Calculated properties

LC-ωPBE-D3(BJ)/SMD//B3LYP-D4 run on Si-O scission of Si(CF3)(OH)2-OSiH3 by H2O in pure water, modelling a low-k film or a silane-derived monolayer, associative pathway in pure water, 3 extra explicit H2O (remark: this method missed its lab check) finished: ΔG(separated reactants → reactant complex) at 25 °C = 5.6 kJ/mol, ΔG of TS1 for Si-O bond formation at 25 °C with respect to the separate reactants = 27.6 kJ/mol, free-energy difference at 25 °C (first intermediate, an adduct, minus separated reactants) = 21.6 kJ/mol, second-intermediate free energy referenced to the free reactants (adduct, 25 °C) = 43.6 kJ/mol, relative free energy ΔG of the adduct INT3 at 25 °C with the separated reactants as reference = 37.4 kJ/mol, ΔG(isolated reactants → Si–O cleavage TS4) at 25 °C = 45.5 kJ/mol
HSE06 on r2SCAN geometries run on BAs (F-43m) with Zn on 6.25% of the B sites (2.3×10²¹ cm⁻³), periodic array of neutral dopants, at the undoped r2SCAN lattice, no spin-orbit coupling (remark: not checked against measurements; the Fermi level is uncertain) finished: EV − EF = 0.533 eV, energy difference between the conduction band edge and the Fermi level (Ec − EF) = 2.039 eV
r2SCAN+rVV10 run on α-cristobalite SiO2(101) with 4.9 single silanols per nm², band of the O-H stretch of OH bonded to Si (one mode per cell) at the reacting site before the step O-SiMe3* + ZrCl4 → O-ZrCl3* + SiMe3Cl (earlier: SiMe3(NMe2) binds at O-H and loses NMe2 as HNMe2), 1.6 nm² cell finished: mean bond distance of the stretching bonds = 0.963 Å, longitudinal interatomic force constant (Cartesian IFC) of the bond = 48.9 eV/Å²
harmonic transition-state theory on RPBE//rev-vdW-DF2 run on the reaction CH3NC(CH3)NCH2* → CH3NC(CH3)NCH* + H* on Al-terminated NiAl(100) finished: log10 kf(200 °C) in s⁻¹ = 0.2, log10 kf(300 °C) in s⁻¹ = 2.4, log10 kf(400 °C) in s⁻¹ = 3.9, log10 of the backward rate constant in site⁻¹ s⁻¹ at 300 °C and unit coverages = 4.5, log10 of the fraction of gas-phase collisions with the surface that lead to reaction at 300 °C = 0.0
DFT-r2SCAN run on amorphous In-Ga-Zn oxide (In:Ga:Zn = 1:4:1), Zn atom (bonded to 4 O; 3.70 Å from the defect) at an O vacancy holding two H (charge 0; as two H on metals; the missing O was bonded to 1 In, 1 Ga and 1 Zn; nearest metals Zn at 2.1 Å, Ga at 2.2 Å, In at 2.6 Å, Ga at 2.8 Å and Zn at 3.1 Å) (remark: not checked against measurements; a learned potential made the glass; with the core hole its sign may differ) finished: initial-state contribution to the Zn 1s binding energy shift from the average over Zn atoms in the defect-free film = -0.05 eV, Zn 1s binding energy shift in the initial-state approximation, relative to the same atom without the defect = 0.01 eV
ωB97M-V//r2SCAN+rVV10 run on ZnF2(110) with one added ZnF2 unit, ligand transfer F* + SiCl2(CH3)2 → Cl* + SiFCl(CH3)2, which hands Cl to the added Zn atom (originally bonded to 5 F), 1.65 nm² cell (remark: not checked against measurements) finished: adsorption energy E_ads prior to reaction, with negative values for exothermic adsorption = -1.00 eV, reaction energy from the separated reactants to the adsorbed products, before desorption = -1.79 eV, reaction energy with the surface in its lowest-energy configuration found, separated reactants to separated products = -0.88 eV
vdW-DF2 run on H2O2 on clean Al(111), coverage 0.91 per nm², reacted: split into OH2 (on Al) and O (on Al), 1 O-O and 1 O-H bonds opened and 1 O-H bond formed finished: closest bonding distance of adsorbate O to surface Al = 1.86 Å
PBEsol ΔSCF on r2SCAN+rVV10 geometries run on HfO2(-111) (monoclinic, hydroxylated, 2.3 terminal OH nm⁻² + 2.3 bridging OH nm⁻²), Si atom (bonded to C and 3 Cl, and to O of the surface) of intact adsorbed SiMeCl3, coverage 0.76 × 10¹⁴ cm⁻² (remark: its lab check passed, but had no case like this; at best metastable, as a reacted form is lower) finished: Si 2p3/2 core-level binding energy (CLBE, from the surface's pre-adsorption vacuum level, aligned to one measured peak) = 107.94 eV
transition-state theory on PBE0-D3(BJ) run on gas-phase reaction Ir(iPr-amd)(chd) + H2 → IrH(chd) + HiPr-amd, chd: 1,3-cyclohexadiene, iPr-amd: N,N'-diisopropylacetamidinato (remark: not checked against measurements; the saddle lies below the separated products; oxidative addition wasn't searched) finished: log10(k_obs/s⁻¹) under pseudo-first-order conditions, 100 Pa co-reactant, 300 °C = -2.1, log10(k_obs/s⁻¹) under pseudo-first-order conditions, 100 Pa co-reactant, 400 °C = -0.1
r2SCAN+rVV10//rev-vdW-DF2 run on SiH/Si-terminated Mo3Si(110) with an O precoverage of 5.9 nm⁻², in-plane cell area 1.35 nm² (remark: the same calculation in rev-vdW-DF2 missed its lab check on clean surfaces; an adsorbed state may be short-lived) finished: weakening of adsorption relative to the clean surface (positive if weaker) = 0.06 eV
transition-state theory on PBEsol with r2SCAN+rVV10's prefactor run on single Ni adatom at a type-A step edge (square microfacet) of Os(0001) (remark: the same calculation in r2SCAN+rVV10 missed its lab check on barriers) finished: hop-over (roll-over) step-descent rate per path at 25 °C = 1000 s⁻¹, hop-over (roll-over) step-descent rate per path at 100 °C = 87000 s⁻¹, hop-over (roll-over) step-descent rate per path at 250 °C = 1.4e+07 s⁻¹, hop-over (roll-over) step-descent rate per path at 400 °C = 2.2e+08 s⁻¹
r2SCAN+rVV10 run on Zn0.67Mg0.33O (wurtzite), Sr content 16.7% of cation sites, no applied stress, one quasirandom Zn24Mg16Sr8O48 supercell, single-domain homogeneous reversal by way of the h-BN-type structure finished: average anion displacement during polarization switching, measured against the cations = 1.139 Å, effective charge of an anion over its travel = -2.01 e
a mean-field microkinetic model on optB88-vdW//rev-vdW-DF2 (worse than guessing on published processes) run on thermal ALD of PtSi on Si-terminated PtSi(011) (axes b < a < c) from Pt(MeCp)(CH3)3, then Si2Cl6, then H2, doses: 10 Pa for 2 s then 100 Pa for 10 s then 100 Pa for 10 s, with 5 s purges (remark: this model missed its lab check; growth from the precursor alone may be false; the model has no sink for the precursor's carbon, so any that stays limits growth; saturation is unsure, as dense layers rebuild the surface; no growth of PtSi; that may be false, as this functional puts deposition too far uphill) finished: net number of Pt atoms deposited per unit area per cycle at 200 °C = 0.00 atoms/nm², net number of Si atoms deposited per unit area per cycle at 200 °C = 0.00 atoms/nm²
r2SCAN on PBEsol geometries run on Ta2N (P-3m1), randomly placed Ru atoms on Ta sites, 3.0 per 100 lattice sites, or 5% of the Ta sites finished: approximate percentage of the projected density of states at EF on Ta atoms = 86 %, approximate percentage of the projected density of states at EF on N atoms = 6 %, approximate percentage of the projected density of states at EF on Ru atoms = 8 %
DFT-r2SCAN run on amorphous Ga-Zn oxide (Ga:Zn = 1:5), O atom (bonded to 4 Zn at 1.80 to 2.25 Å), defect-free, quenched sample 3 (remark: such values missed their lab check; a learned potential made the glass; the sign means little, as η is near 1) finished: ¹⁷O quadrupolar coupling constant C_Q = 2.56 MHz, η (EFG) = 0.91
r2SCAN molecular dynamics run on Si0.5Ge0.5(100)-(2×1), with one H on each dimer atom, then modified (H replaced by Cl: 4.9 per nm²), recoil ejection of Cl from the surface, kick along the outward normal to the Cl atom, which has 1 Cl-Ge bond to the surface and is outermost, 1.22 nm² cell at 0 K, one trajectory after a recoil of 3.997 eV finished: magnetisation integrated within the Cl's atomic spheres at t = 13.2 fs = 0.00 μB, magnetisation integrated within the Cl's atomic spheres at t = 26.4 fs = 0.00 μB, magnetisation integrated within the Cl's atomic spheres at t = 41.8 fs = 0.00 μB, magnetisation integrated within the Cl's atomic spheres at t = 63.8 fs = 0.41 μB, magnetisation integrated within the Cl's atomic spheres at t = 90.2 fs = 0.48 μB
HISS run on C-on-O substitutional defect near the amorphous SiO2/amorphous InGaZnO4 heterointerface, at a depth of 1.7 Å in amorphous InGaZnO4 from interface 1 (remark: one site in one model; the glass itself may hold the carrier; includes a wider rearrangement of the stack; the same calculation in HSE06 missed its lab check) finished: thermodynamic transition level ε(+2/-1) relative to the valence band maximum of amorphous InGaZnO4 = 3.48 eV
RPBE on r2SCAN geometries run on MoSi2 (I4/mmm, #139), Co_i diffusion (remark: not checked against measurements) finished: migration barrier within the (001) plane = 3.23 eV, upper limit on the migration energy for diffusion in all three dimensions = 3.42 eV
rev-vdW-DF2 run on the reaction SiH3CH3* → SiH2CH3* + H* on Co/Si-terminated CoSi(100) precovered with 1.9 (EtCp) per nm², 1.56 nm² cell (remark: this method missed its lab check on clean surfaces' barriers) finished: activation energy of the reverse reaction from the separately adsorbed products = 0.49 eV, TS energy vs. gas-phase reactant = -1.01 eV
HSE06 on r2SCAN geometries run on non-crystalline In–Ga–Zn oxide with [In]:[Ga]:[Zn] = 1:1:4, Zn atom (bonded to 3 O and 1 H; to 4 O without the defect; 1.71 Å from the defect) at interstitial H (charge -1; as H on metal; nearest metals Zn at 1.6 Å, Zn at 1.7 Å, In at 2.9 Å, In at 2.9 Å and Zn at 3.0 Å) (remark: such values missed their lab check; a learned potential made the glass; usually not the lowest form at this charge) finished: nuclear quadrupole coupling constant C_Q of ⁶⁷Zn = -20.3 MHz
RPBE on r2SCAN geometries run on Ni3Si (Pm-3m, #221), Ru impurity, chemical potentials bounded by the elemental phases or spontaneous vacancy formation, competing compounds not considered (remark: not checked against measurements; this route is in doubt) finished: equilibrium activation energy for diffusion by the interstitial mechanism, relative to its most stable site (Ni-rich limit) = 4.01 eV, equilibrium activation energy for diffusion by the interstitial mechanism, relative to its most stable site (Si-rich limit) = 4.58 eV
PBEsol ΔSCF on r2SCAN+rVV10 geometries run on Ge(100)-(2×1) with every dimer capped by one OH and one H, the OH groups aligned on one side of the row, Cl atom (in BCl2; bonded to B; one of 2 alike) of reacted BCl3 (split into BCl2HO (with OH from the slab, with no bond to the surface) and Cl (on Ge)), coverage 0.78 × 10¹⁴ cm⁻² (remark: its lab check passed, but had no case like this; other products may be lower) finished: Cl 2p3/2 core-level binding energy (CLBE, from the surface's pre-adsorption vacuum level, aligned to one measured peak) = 204.53 eV
RPBE on r2SCAN geometries run on ZrSi2 (Cmcm, #63), substitutional Sc impurity at the Si site (ScSi), most stable of the symmetry-inequivalent sites, chemical-potential limits from the pure elements or the onset of spontaneous vacancies, other compounds neglected (remark: not checked against measurements) finished: solution energy of Sc under Zr-rich conditions, relative to bulk Sc = -0.02 eV, solution energy of Sc under Si-rich conditions, relative to bulk Sc = 0.81 eV
LAK on r2SCAN geometries run on amorphous In-Ga-Zn oxide (In:Ga:Zn = 1:1:2), O atom (bonded to 2 Ga and 1 Zn; 3.66 Å from the defect) at an O vacancy (charge 0; the missing O was bonded to 2 Ga and 1 Zn; nearest metals Zn at 1.5 Å, Ga at 1.8 Å, Ga at 2.1 Å, Zn at 3.1 Å and Zn at 3.3 Å) (remark: such values missed their lab check; a learned potential made the glass; includes a lasting rearrangement of the glass) finished: ¹⁷O quadrupolar coupling constant C_Q = 4.62 MHz
r2SCAN with half a core hole run on amorphous In-Ga-Zn oxide (In:Ga:Zn = 1:3:6), O atom (neighbours Ga at 1.83 Å (which has 4 O), Zn at 1.85 Å (3 O), Zn at 2.01 Å (4 O); 2.59 Å from the defect) at an O vacancy (charge 0; the missing O was bonded to 2 Ga and 1 Zn; nearest metals Ga at 1.5 Å, Ga at 1.6 Å, Zn at 2.4 Å, Ga at 3.3 Å and Zn at 3.5 Å), 1 eV broadening, energy scale calibrated to ZnO's measured peak (remark: not checked against measurements; a learned potential made the glass) finished: cross section at the 1st of 3 maxima in the O K-edge NEXAFS spectrum = 1.05 Mb, peak absorption cross section at the oxygen K edge (2nd peak out of 3) = 0.89 Mb, O K-edge absorption cross section at the 3rd of 3 peaks = 0.61 Mb
r2SCAN+rVV10 run on bare α-Al2O3(1-102), etch step (*Cl)2(*O)2AlCl → the surface without it + AlCl3(g) (AlCl3 leaving; once the site has reacted with 3 HCl), 1.22 nm² cell (remark: not checked against measurements; other bonds change too) finished: net energy change of the reaction ending in isolated products = 2.98 eV
harmonic transition-state theory on RPBE//rev-vdW-DF2 run on H-transfer step from adsorbed CCNH to the Pt(111) surface, CCNH* → CCN* + H* finished: log10 kf(200 °C) in s⁻¹ = 2.5, log10 kf(300 °C) in s⁻¹ = 4.3, log10 kf(400 °C) in s⁻¹ = 5.6, log10 of the backward rate constant in site⁻¹ s⁻¹ at 300 °C and unit coverages = 1.6
PBEsol (partly with r2SCAN force constants) + T-matrix and Boltzmann transport run on zinc-blende GaSb (F-43m, #216), substitutional Hf impurity at the Ga site (HfGa), BTE-RTA, T = 300 K, q = +1, n_def = 1e20 cm⁻³, carrier-phonon scattering not included (remark: the same calculation in r2SCAN missed its lab check on dopants that give free carriers; the defect's scattering is probably a little low; the host's gap nearly or wholly closes in this functional) finished: phonon frequency at 50% cumulative lattice thermal conductivity = 0.85 THz, Λph at 50% cumulative κph = 180 nm
TASK on r2SCAN geometries run on Zn2SnO4 (P4122) with 12.5% Ti substitution for Sn (1.5×10²¹ cm⁻³), periodic neutral impurities, r2SCAN lattice of the undoped host, spin-orbit coupling neglected (remark: not checked against measurements) finished: mean energy of the lowest Ti d level in the conduction band above the valence band edge = 3.86 eV, bottom of the lowest Ti d level in the conduction band, above the valence band edge = 3.67 eV, top of the lowest resonant Ti d band in the CB, measured from the VBM = 4.05 eV, filling fraction of the lowest-lying Ti d state in the conduction band = 0.0 %, Ti-projected weight of the lowest Ti d state in the conduction band = 82 %
r2SCAN+rVV10 run on CoCl2(10-14) + 1 CoCl2 unit, added Co atom (originally bonded to 4 Cl) carrying 1 N2H4, surface area of 1.49 nm² per cell finished: Bader partial charge on the cobalt atom = 1.17 e, combined Bader charge of the ligands = 0.18 e, Co atom outward displacement = 0.58 Å, minimum bond length of the Co atom to the surface = 2.27 Å, remaining surface coordination of the Co atom, ligands excluded = 2
DFT-HSE06 run on cubic Sc2O3, Al_i diffusion, path: the lowest for long-range travel, charge +3 (remark: a rival form or path lies close; not checked against measurements) finished: lowest eigenvalue of the saddle-point elastic dipole tensor relative to the orientation-averaged ground state (positive for lattice expansion) = -11.4 eV, ΔP2 (ΔP1 ≤ ΔP2 ≤ ΔP3), principal values of the saddle-point elastic dipole minus the orientation-averaged ground-state dipole, positive = expansive = 0.3 eV, ΔP_max, largest principal elastic dipole of the transition state after subtracting the orientation-averaged ground-state dipole (positive for dilatation of the crystal) = 3.0 eV
DFT (LDA) run on ZnO (wurtzite), Li content 16.7% and In content 16.7% of cation sites, no applied stress, one quasirandom Zn32Li8In8O48 supercell, single-domain homogeneous reversal by way of the h-BN-type structure (remark: the same calculation in r2SCAN+rVV10 missed its lab check; real films switch at far lower fields) finished: forward-switching intrinsic Ec, from the steepest gradient of the energy–polarization path = 9.1 MV/cm, Ec,int from the path's maximum slope, backward direction = 8.0 MV/cm